Computed values

crystal	system	method	remark	result
bare W(110) surface	reaction [C4H9S]* + Al(iBu)3 → iBu* + [C4H9S]Al(iBu)2 (Al(iBu)3 = triisobutylaluminium) at a full inhibitor layer of butanethiol (bound by BuSH → C4H9S* + ½ H2; 6.1 per nm²), less one molecule per cell,, surface cell area 1.48 nm², p = 10 Pa	transition-state theory on rev-vdW-DF2//r²SCAN+rVV10	not checked against measurements; from a constrained structure, not a true saddle; the reference layer relaxed to a lower form; with estimated vibrations	log10 k_fwd (k_fwd in s⁻¹, adsorbed reactant) at 250 °C -32.5
a-Si3N4 with 4.3 F/nm² and 4.3 NH/nm²	reaction F* + Hf(MeCp)2Me(OMe) → OMe* + Hf(MeCp)2MeF (Hf(MeCp)2Me(OMe) = methoxo(methyl)bis(methylcyclopentadienyl)hafnium), surface cell area 1.16 nm², p = 10 Pa	transition-state theory on ωB97M-V//r²SCAN+rVV10	r2SCAN+rVV10 missed its lab check on sticking probabilities; a higher saddle may lie on the way; its edge-sharing tetrahedra may be unusually reactive; one patch of a glass that a learned potential made; the slab has a lower form	log10 k_fwd (k_fwd in s⁻¹, adsorbed reactant) at 250 °C 0.5
uncovered cubic TaN(100) in a distorted form	reaction [C2H5O]* + HfCl4 → Cl* + [C2H5O]HfCl3 at a full inhibitor layer of ethanol (bound by EtOH → C2H5O* + ½ H2; 7.8 per nm²), surface cell area 1.54 nm², p = 10 Pa	transition-state theory on optB88-vdW//r²SCAN+rVV10	not checked against measurements; a structure isn't fully relaxed; from a constrained structure, not a true saddle; its electronic state is in doubt; the ideal slab's distortion is peculiar to this cell; with estimated vibrations	log10 k_fwd (k_fwd in s⁻¹, adsorbed reactant) at 250 °C -35.6
non-crystalline Al2O3 with an areal fluorine density of 7.2 atoms nm⁻²	reaction F* + HfCl4 → Cl* + HfFCl3, surface cell area 1.11 nm², p = 10 Pa	transition-state theory on ωB97M-V//r²SCAN+rVV10	r2SCAN+rVV10 missed its lab check on sticking probabilities; a higher saddle may lie on the way; a lower path may exist; includes a rearrangement of the surface; one patch of a glass that a learned potential made; other bonds change too; the saddle may be that of another motion; the slab has a lower form	log10 k_fwd (k_fwd in s⁻¹, adsorbed reactant) at 250 °C 4.2; log10 of the forward rate per site in s⁻¹ at 250 °C, ignoring the reverse reaction 3.9
amorphous SiO2 with 4.1 OH/nm²	reaction O-[C3H9Si]* + Ni(dmap)2 → O-Ni(dmap)* + [C3H9Si]dmap (Ni(dmap)2 = bis(1-dimethylamino-2-propoxo)nickel) at a full inhibitor layer of (dimethylamino)trimethylsilane (bound by SiMe3(NMe2) + H* → SiC3H9* + C2H7N; 2.8 per nm²), less one molecule per cell,, surface cell area 1.45 nm², p = 10 Pa	transition-state theory on HSE06-D3(BJ)//r²SCAN+rVV10	not checked against measurements; one patch of a glass that a learned potential made; the slab has a lower form; with estimated vibrations	log10 k_fwd (k_fwd in s⁻¹, adsorbed reactant) at 250 °C -18.5
TiN(111), with a full layer of O in the places of the next N, and H on one O in three, carrying the product of O-H* + CoCp2 → O-Co(C5H5)* + CpH	reaction Co(C5H5)* + H2 → CoH(C5H5)* + H* (with that H on an atom that held the fragment), surface cell area 0.93 nm², p = 10 Pa	transition-state theory on optB88-vdW//r²SCAN+rVV10	not checked against measurements; the precursor's own reaction is doubtful; the reference surface isn't in its lowest form; with estimated vibrations	log10 k_fwd (k_fwd in s⁻¹, adsorbed reactant) at 250 °C 4.5
pristine amorphous HfO2	reaction [C6H6N]* + Ru(tmm)(CO)3 → [C6H6N]Ru(tmm)(CO)2* + CO (Ru(tmm)(CO)3 = tricarbonyl(trimethylenemethane)ruthenium) at a full inhibitor layer of aniline (bound by aniline → C6H6N* + H*; 1.7 per nm²), surface cell area 1.19 nm², p = 10 Pa	transition-state theory on ωB97M-V//r²SCAN+rVV10	not checked against measurements; an unconfirmed saddle; one patch of a glass that a learned potential made; with estimated vibrations	log10 k_fwd (k_fwd in s⁻¹, adsorbed reactant) at 250 °C -7.2
(0001) face of 4H-SiC with a single hydrogen atom on every outermost silicon	reaction Si-H* + HfCp(NMe2)3 → Si-NMe2* + HfH(C5H5)(NMe2)2 (HfCp(NMe2)3 = (cyclopentadienyl)tris(dimethylamido)hafnium), surface cell area 0.98 nm², p = 10 Pa	transition-state theory on HSE06-D3(BJ)//r²SCAN+rVV10	r2SCAN+rVV10 missed its lab check on sticking probabilities; on the hexagonally stacked one of this polytype's two terraces; with estimated vibrations	log10 k_fwd (k_fwd in s⁻¹, adsorbed reactant) at 250 °C -14.6